Calculated properties

Formula & Theory & Remark & Result \\
\hline
adsorbed W monomer on a pseudomorphic Re double layer on Ru(0001) & transition-state theory on PBEsol with r2SCAN+rVV10's prefactor & not checked against measurements; the added element's arrangement is assumed & single-path hopping rate in the most favorable direction at 25 °C 140000 s⁻¹; single-path hopping rate in the most favorable direction at 100 °C 4e+06 s⁻¹; single-path hopping rate in the most favorable direction at 250 °C 1.7e+08 s⁻¹; single-path hopping rate in the most favorable direction at 400 °C 1.4e+09 s⁻¹ \\
single P adatom on monolayer MoTe$_{2}$ & transition-state theory on PBEsol with r2SCAN+rVV10's prefactor & the same calculation in r2SCAN+rVV10 missed its lab check on barriers; only a scale, as the barrier is under 3 kT & single-path hopping rate in the most favorable direction at 25 °C 9.8e+10 s⁻¹; single-path hopping rate in the most favorable direction at 100 °C 1.5e+11 s⁻¹; single-path hopping rate in the most favorable direction at 250 °C 2.5e+11 s⁻¹; single-path hopping rate in the most favorable direction at 400 °C 3.3e+11 s⁻¹ \\
single Au atom adsorbed on Ta(110) at a biaxial strain of −1.5% & transition-state theory on r2SCAN+rVV10 & not checked against measurements & single-path hopping rate in the most favorable direction at 25 °C 96000 s⁻¹; single-path hopping rate in the most favorable direction at 100 °C 2.4e+06 s⁻¹; single-path hopping rate in the most favorable direction at 250 °C 9.3e+07 s⁻¹; single-path hopping rate in the most favorable direction at 400 °C 7.1e+08 s⁻¹ \\
single Sn atom adsorbed on Pt(111) & transition-state theory on r2SCAN+rVV10 & this method missed its lab check on barriers; the program warned about an electronic state & single-path hopping rate in the most favorable direction at 25 °C 1.1e+09 s⁻¹; single-path hopping rate in the most favorable direction at 100 °C 4.8e+09 s⁻¹; single-path hopping rate in the most favorable direction at 250 °C 2.6e+10 s⁻¹; single-path hopping rate in the most favorable direction at 400 °C 6.7e+10 s⁻¹ \\
a single P adatom on bare RuAl(110) & transition-state theory on r2SCAN+rVV10 with rev-vdW-DF2's prefactor & this method missed its lab check on barriers; the program warned about an electronic state; the slab's magnetism may be an artefact & single-path hopping rate in the most favorable direction at 25 °C 2e-09 s⁻¹; single-path hopping rate in the most favorable direction at 100 °C 4.1e-05 s⁻¹; single-path hopping rate in the most favorable direction at 250 °C 3.3 s⁻¹; single-path hopping rate in the most favorable direction at 400 °C 1700 s⁻¹ \\
single Al atom adsorbed on V(110) & transition-state theory on RPBE with PBEsol's prefactor & the same calculation in r2SCAN+rVV10 missed its lab check on barriers; the slab's magnetism may be an artefact; only a scale, as the barrier is under 3 kT & single-path hopping rate in the most favorable direction at 100 °C 1.8e+11 s⁻¹; single-path hopping rate in the most favorable direction at 250 °C 3.9e+11 s⁻¹; single-path hopping rate in the most favorable direction at 400 °C 6e+11 s⁻¹ \\
single Sn atom adsorbed on Pd(100) & transition-state theory on r2SCAN+rVV10 with PBEsol's prefactor & this method missed its lab check on barriers; the slab's magnetism may be an artefact & single-path hopping rate in the most favorable direction at 25 °C 0.00084 s⁻¹; single-path hopping rate in the most favorable direction at 100 °C 1.1 s⁻¹; single-path hopping rate in the most favorable direction at 250 °C 4100 s⁻¹; single-path hopping rate in the most favorable direction at 400 °C 390000 s⁻¹ \\
single nickel adatom on Ni(111) under a 3% biaxial tensile strain & transition-state theory on RPBE & not checked against measurements; only a scale, as the barrier is under 3 kT & single-path hopping rate in the most favorable direction at 100 °C 1.2e+11 s⁻¹; single-path hopping rate in the most favorable direction at 250 °C 2.9e+11 s⁻¹; single-path hopping rate in the most favorable direction at 400 °C 4.6e+11 s⁻¹ \\
a single Rh adatom on Hf(0001) & transition-state theory on PBEsol & the same calculation in r2SCAN+rVV10 missed its lab check on barriers & single-path hopping rate in the most favorable direction at 25 °C 1.7e+06 s⁻¹; single-path hopping rate in the most favorable direction at 100 °C 3.1e+07 s⁻¹; single-path hopping rate in the most favorable direction at 250 °C 8.4e+08 s⁻¹; single-path hopping rate in the most favorable direction at 400 °C 5.2e+09 s⁻¹ \\
single In adatom on monolayer MoSe$_{2}$ & transition-state theory on rev-vdW-DF2 with r2SCAN+rVV10's prefactor & the same calculation in r2SCAN+rVV10 missed its lab check on barriers; the program warned about an electronic state & single-path hopping rate in the most favorable direction at 25 °C 7e+10 s⁻¹ \\
single Mn atom adsorbed on Al(111) at a biaxial strain of −1.5% & transition-state theory on RPBE with r2SCAN+rVV10's prefactor & not checked against measurements; only a scale, as the barrier is under 3 kT & single-path hopping rate in the most favorable direction at 25 °C 7.9e+11 s⁻¹; single-path hopping rate in the most favorable direction at 100 °C 9.8e+11 s⁻¹; single-path hopping rate in the most favorable direction at 250 °C 1.3e+12 s⁻¹; single-path hopping rate in the most favorable direction at 400 °C 1.4e+12 s⁻¹ \\
single Ta adatom on monolayer WS$_{2}$ & transition-state theory on PBEsol with r2SCAN+rVV10's prefactor & the same calculation in r2SCAN+rVV10 missed its lab check on barriers; a closer site of lower spin may have been missed; the adatom is metastable, as it's lower once it enters or rearranges the surface & single-path hopping rate in the most favorable direction at 25 °C 0.016 s⁻¹; single-path hopping rate in the most favorable direction at 100 °C 13 s⁻¹; single-path hopping rate in the most favorable direction at 250 °C 29000 s⁻¹; single-path hopping rate in the most favorable direction at 400 °C 2.1e+06 s⁻¹ \\
a single Pt adatom on Rh(111) under 3% of biaxial tension & transition-state theory on RPBE with PBEsol's prefactor & not checked against measurements; the program warned about an electronic state; only a scale, as the barrier is under 3 kT & single-path hopping rate in the most favorable direction at 400 °C 1.5e+11 s⁻¹ \\
single Cr atom adsorbed on Au(111) & transition-state theory on r2SCAN+rVV10 & this method missed its lab check on barriers; only a scale, as the barrier is under 3 kT & single-path hopping rate in the most favorable direction at 25 °C 1.8e+11 s⁻¹; single-path hopping rate in the most favorable direction at 100 °C 2.9e+11 s⁻¹; single-path hopping rate in the most favorable direction at 250 °C 5.2e+11 s⁻¹; single-path hopping rate in the most favorable direction at 400 °C 7.2e+11 s⁻¹ \\
a single Sn adatom on bare wurtzite ZnO(10-10) & transition-state theory on rev-vdW-DF2 with r2SCAN+rVV10's prefactor & the same calculation in r2SCAN+rVV10 missed its lab check on barriers; the adatom is metastable, as it's lower once it enters or rearranges the surface; assumes that the spin changes freely along the path; the prefactor is assumed, and may be tenfold off & single-path hopping rate in the most favorable direction at 25 °C 4.2e+09 s⁻¹; single-path hopping rate in the most favorable direction at 100 °C 2.1e+10 s⁻¹; single-path hopping rate in the most favorable direction at 250 °C 1.3e+11 s⁻¹; single-path hopping rate in the most favorable direction at 400 °C 3.6e+11 s⁻¹ \\
isolated Pt adatom on the bare ZrN(100) surface & transition-state theory on RPBE with r2SCAN+rVV10's prefactor & the same calculation in r2SCAN+rVV10 missed its lab check on barriers; the program warned about an electronic state & single-path hopping rate in the most favorable direction at 25 °C 3e+06 s⁻¹; single-path hopping rate in the most favorable direction at 100 °C 4.2e+07 s⁻¹; single-path hopping rate in the most favorable direction at 250 °C 8.3e+08 s⁻¹; single-path hopping rate in the most favorable direction at 400 °C 4.4e+09 s⁻¹ \\
isolated Pt adatom on the bare MgO(100) surface & transition-state theory on PBEsol & the same calculation in r2SCAN+rVV10 missed its lab check on barriers; the prefactor is assumed, and may be tenfold off & single-path hopping rate in the most favorable direction at 25 °C 5.5e-05 s⁻¹; single-path hopping rate in the most favorable direction at 100 °C 0.18 s⁻¹; single-path hopping rate in the most favorable direction at 250 °C 2100 s⁻¹; single-path hopping rate in the most favorable direction at 400 °C 390000 s⁻¹ \\
isolated Au adatom on single-layer hexagonal BN & transition-state theory on rev-vdW-DF2 & the same calculation in r2SCAN+rVV10 missed its lab check on barriers; the prefactor is assumed, and may be tenfold off; only a scale, as the barrier is under 3 kT & single-path hopping rate in the most favorable direction at 25 °C 1e+12 s⁻¹; single-path hopping rate in the most favorable direction at 100 °C 1.9e+12 s⁻¹; single-path hopping rate in the most favorable direction at 250 °C 3.9e+12 s⁻¹; single-path hopping rate in the most favorable direction at 400 °C 6.3e+12 s⁻¹ \\
a single Fe adatom on bare TiC(100) & transition-state theory on rev-vdW-DF2 with r2SCAN+rVV10's prefactor & the same calculation in r2SCAN+rVV10 missed its lab check on barriers & single-path hopping rate in the most favorable direction at 25 °C 8.4e+07 s⁻¹; single-path hopping rate in the most favorable direction at 100 °C 7.7e+08 s⁻¹; single-path hopping rate in the most favorable direction at 250 °C 9.6e+09 s⁻¹; single-path hopping rate in the most favorable direction at 400 °C 3.9e+10 s⁻¹ \\
a single Pt adatom on Nb(100) & transition-state theory on RPBE with r2SCAN+rVV10's prefactor & the same calculation in r2SCAN+rVV10 missed its lab check on barriers & single-path hopping rate in the most favorable direction at 25 °C 5e-07 s⁻¹; single-path hopping rate in the most favorable direction at 100 °C 0.0027 s⁻¹; single-path hopping rate in the most favorable direction at 250 °C 49 s⁻¹; single-path hopping rate in the most favorable direction at 400 °C 11000 s⁻¹ \\
a single Zr adatom on Ir(111) & transition-state theory on PBEsol with r2SCAN+rVV10's prefactor & the same calculation in r2SCAN+rVV10 missed its lab check on barriers & single-path hopping rate in the most favorable direction at 25 °C 370000 s⁻¹; single-path hopping rate in the most favorable direction at 100 °C 8.8e+06 s⁻¹; single-path hopping rate in the most favorable direction at 250 °C 3.3e+08 s⁻¹; single-path hopping rate in the most favorable direction at 400 °C 2.4e+09 s⁻¹ \\
single Al atom adsorbed on Co(0001) at a biaxial strain of −1.5% & transition-state theory on r2SCAN+rVV10 with RPBE's prefactor & not checked against measurements; only a scale, as the barrier is under 3 kT & single-path hopping rate in the most favorable direction at 400 °C 1.6e+11 s⁻¹ \\
single W atom adsorbed on Zn(0001) & transition-state theory on RPBE with r2SCAN+rVV10's prefactor & the same calculation in r2SCAN+rVV10 missed its lab check on barriers & single-path hopping rate in the most favorable direction at 25 °C 2.5e-05 s⁻¹; single-path hopping rate in the most favorable direction at 100 °C 0.075 s⁻¹; single-path hopping rate in the most favorable direction at 250 °C 700 s⁻¹; single-path hopping rate in the most favorable direction at 400 °C 110000 s⁻¹ \\
single Zn adatom on θ-TaN(0001), with a full layer of NH in the places of the next N & transition-state theory on rev-vdW-DF2 & the same calculation in r2SCAN+rVV10 missed its lab check on barriers; an idealized termination; the prefactor is assumed, and may be tenfold off; only a scale, as the barrier is under 3 kT & single-path hopping rate in the most favorable direction at 25 °C 4.2e+12 s⁻¹; single-path hopping rate in the most favorable direction at 100 °C 5.7e+12 s⁻¹; single-path hopping rate in the most favorable direction at 250 °C 8.7e+12 s⁻¹; single-path hopping rate in the most favorable direction at 400 °C 1.2e+13 s⁻¹ \\
a single S adatom on bare NiAl(110) & transition-state theory on RPBE with r2SCAN+rVV10's prefactor & the same calculation in r2SCAN+rVV10 missed its lab check on barriers & single-path hopping rate in the most favorable direction at 25 °C 6000 s⁻¹; single-path hopping rate in the most favorable direction at 100 °C 350000 s⁻¹; single-path hopping rate in the most favorable direction at 250 °C 3.7e+07 s⁻¹; single-path hopping rate in the most favorable direction at 400 °C 4.8e+08 s⁻¹ \\
Si adatom on single-layer 1T-ZrS$_{2}$ & transition-state theory on rev-vdW-DF2 with r2SCAN+rVV10's prefactor & the same calculation in r2SCAN+rVV10 missed its lab check on barriers & single-path hopping rate in the most favorable direction at 25 °C 6200 s⁻¹; single-path hopping rate in the most favorable direction at 100 °C 390000 s⁻¹; single-path hopping rate in the most favorable direction at 250 °C 4.3e+07 s⁻¹; single-path hopping rate in the most favorable direction at 400 °C 5.9e+08 s⁻¹ \\
isolated In atom on TiN(111) precovered with 1 ML of NH at the next-layer N positions & transition-state theory on r2SCAN+rVV10 & this method missed its lab check on barriers; an idealized termination & single-path hopping rate in the most favorable direction at 25 °C 1.2e+08 s⁻¹; single-path hopping rate in the most favorable direction at 100 °C 9e+08 s⁻¹; single-path hopping rate in the most favorable direction at 250 °C 8.7e+09 s⁻¹; single-path hopping rate in the most favorable direction at 400 °C 3.1e+10 s⁻¹ \\
single Na adatom on clean NiSi(010) (Pnma setting with b as the shortest axis) & transition-state theory on RPBE with r2SCAN+rVV10's prefactor & the same calculation in r2SCAN+rVV10 missed its lab check on barriers; the thin slab distorts; the surface is metastable, as it has a lower form & single-path hopping rate in the most favorable direction at 25 °C 2.9e+09 s⁻¹; single-path hopping rate in the most favorable direction at 100 °C 1.1e+10 s⁻¹; single-path hopping rate in the most favorable direction at 250 °C 5.1e+10 s⁻¹ \\
isolated Ag adatom on the bare InP(110) surface & transition-state theory on PBEsol with r2SCAN+rVV10's prefactor & the same calculation in r2SCAN+rVV10 missed its lab check on barriers & single-path hopping rate in the most favorable direction at 25 °C 1.6e+08 s⁻¹; single-path hopping rate in the most favorable direction at 100 °C 9.9e+08 s⁻¹; single-path hopping rate in the most favorable direction at 250 °C 7.8e+09 s⁻¹; single-path hopping rate in the most favorable direction at 400 °C 2.5e+10 s⁻¹ \\
isolated Au adatom on monolayer-H-covered diamond(111), one H bonded to each top C atom & transition-state theory on rev-vdW-DF2 & the same calculation in r2SCAN+rVV10 missed its lab check on barriers; a barrier under about 0.01 eV isn't resolved; the prefactor is assumed, and may be tenfold off; only a scale, as the barrier is under 3 kT & single-path hopping rate in the most favorable direction at 25 °C 4.7e+12 s⁻¹; single-path hopping rate in the most favorable direction at 100 °C 6.3e+12 s⁻¹; single-path hopping rate in the most favorable direction at 250 °C 9.3e+12 s⁻¹; single-path hopping rate in the most favorable direction at 400 °C 1.2e+13 s⁻¹ \\
isolated Au adatom on the bare InAs(110) surface & transition-state theory on HSE06//r2SCAN+rVV10 with r2SCAN+rVV10's prefactor & the same calculation in r2SCAN+rVV10 missed its lab check on barriers; the adatom is metastable, as it's lower once it enters or rearranges the surface; the program warned about an electronic state & single-path hopping rate in the most favorable direction at 25 °C 5.5e+09 s⁻¹; single-path hopping rate in the most favorable direction at 100 °C 1.6e+10 s⁻¹; single-path hopping rate in the most favorable direction at 250 °C 5.5e+10 s⁻¹ \\
single Ag atom adsorbed on Mo(211) & transition-state theory on RPBE with r2SCAN+rVV10's prefactor & the same calculation in r2SCAN+rVV10 missed its lab check on barriers & single-path hopping rate in the most favorable direction at 25 °C 1.6e+09 s⁻¹; single-path hopping rate in the most favorable direction at 100 °C 5.9e+09 s⁻¹; single-path hopping rate in the most favorable direction at 250 °C 2.7e+10 s⁻¹ \\